formula, system, theory, remark, initial-state O 1s core-level shift (CLS) from the mean O binding energy in the defect-free film [eV], initial-state O 1s core-level shift (CLS) from the same atom's binding energy in the pristine structure [eV]
amorphous InGaZnO4 of low density (5.24 g/cm³), "O atom (bonded to 2 In and 1 Ga; 3.74 Å from the defect) at interstitial H (charge -1; as a hydroxyl; nearest metals Ga at 2.5 Å, In at 2.6 Å, Zn at 2.8 Å, In at 3.0 Å and In at 3.1 Å)", DFT-r2SCAN, "not checked against measurements; a learned potential made the glass; metals trap two of the electrons, and in HSE06 such forms are almost never as stable as charge +1; without the cell's charged background, about 0.2 eV higher per unit of positive charge; with the core hole its sign may differ", -0.23, 0.09